Calculated properties

| Crystal | Space group | System | observed | Functional | Remark | Electron affinity χ [eV] |
|---|---|---|---|---|---|---|
| GeSe2 | - | neutral Se-on-Ge antisite in a sheet, 36-atom cell | - | PBE+D3(BJ) | - | 4.40 |
| monoclinic HfO2 | P21/c, #14 | (010) slab, film 5.2 angstroms in thickness | HfO2 (phase not stated): electron affinity = 2.5 eV | PBEsol | doubtful: the cell's symmetry or starting geometry may have kept it from a lower structure | 1.81 |
| Sn2GeSTe2 | P3m1, #156 | (11-20) slab, film 8.4 angstroms in thickness | - | HSE06 | - | 3.87 |
| Ga2SeS | - | neutral gallium vacancy (next to 1 Ga, 2 S and 1 Se) in a sheet, 36-site supercell | - | PBE | doubtful | 5.72 |
| SnSi2CGe2 | P3m1, #156 | (11-20) slab, film 3.8 angstroms in thickness | - | PBEsol+D3(BJ) | - | 4.31 |
| β-Ge3N4 | P63/m, #176 | (0001) slab, film 6.2 angstroms in thickness | - | PBE0@PBE | - | 4.46 |
| Ga2AlAsSb2 | Imm2, #44 | (100) slab, film 4.3 angstroms in thickness | - | HSE06@PBE | - | 3.82 |
| AlBN2 | Cm, #8 | (010) slab, film 6.7 angstroms in thickness | - | PBEsol | - | 2.83 |
| BeO | P42/mnm | (001) surface, 12.1 Å film | BeO (P63mc): electron affinity = 1.5 eV | HSEsol | - | 1.26 |
| Ga2AlP3 | P3m1, #156 | (11-20) slab, film 5.8 angstroms in thickness | - | HSE06@PBE | - | 4.78 |
| Sb4Se3Te3 | - | sheet | - | LDA | doubtful | 4.53 |
| YSc4N5 | C2/m, #12 | (100) slab, film 18.8 angstroms in thickness | - | HSE06 | - | 3.15 |
| chalcopyrite AgGaS2 | I-42d, #122 | (110) slab, film 6.1 angstroms in thickness | - | PBE+D3 | - | 3.96 |
| Sr2TiSnO6 | I4/m, #87 | (100) slab, film 11.3 angstroms in thickness | - | WC | - | 3.46 |
| GaAl4Sb5 | Imm2 | (100) surface, 8.7 Å film | - | PBEsol | - | 4.19 |
| MgCd2ZnS4 | P3m1, #156 | (11-20) slab, film 6.0 angstroms in thickness | - | PBEsol | - | 3.73 |
| MgCdZn2O4 | Cm, #8 | (010) slab, film 5.0 angstroms in thickness | - | PBEsol | - | 4.21 |
| Al5GaTe2Se4 | - | freestanding sheet | - | HSE06@PBE | doubtful | 3.59 |
| 3R-MoSSe | R3m, #160 | freestanding sheet, 3-layer stack | - | revTPSS | doubtful | 3.66 |
| Sb2STe2 | C2/m, #12 | (010) slab, film 8.3 angstroms in thickness | - | PBE | - | 3.95 |
| Ga4AlP2As3 | R3m, #160 | (11-20) slab, film 7.9 angstroms in thickness | - | HSE06 | - | 3.86 |
| Sb2S3 | C2/m | sheet, 1 layer | - | PBE | - | 4.60 |
| rock-salt BaTe | Fm-3m, #225 | (110) slab, film 19.7 angstroms in thickness | BaTe (cubic, Fm-3m): electron affinity = 1.43 eV (298 K) | HSE06 | - | 2.48 |
| GeSb2Se2Te2 | R3m, #160 | freestanding sheet, thickness 1 layer | - | LDA | doubtful | 5.58 |
| Ga5P4As | R3m | (11-20) surface, 3.9 Å film | - | PBE | - | 3.67 |
| MgZnTe2 | R3m, #160 | (11-20) slab, film 6.6 angstroms in thickness | - | PBE0@PBE | - | 3.04 |
| SnO2 | P3221, #154 | (0001) slab, film 12.5 angstroms in thickness | SnO2 (P42/mnm): electron affinity = 4.8 eV | HSE06@PBE | - | 5.43 |
| theta-Al2O3 | C2/m, #12 | (100) slab, film 17.4 angstroms in thickness | Al2O3 (phase not stated): electron affinity = 1 eV | PBEsol+D3 | - | 2.87 |
| As2Se3 | - | freestanding sheet | - | PBEsol | - | 3.83 |
| SiGeC2 | P-4m2, #115 | (100) slab, film thickness: 11.0 Å, termination: H | - | LDA | - | 3.00 |
| PaSb2 | - | (100)-oriented slab, thickness of about 9 Å, with substitution of the outermost Sb by As | - | HSEsol | - | 4.03 |
| GeSi5 | Imm2 | (100) surface, 3.9 Å film, hydrogen-capped | - | HSEsol | - | 2.72 |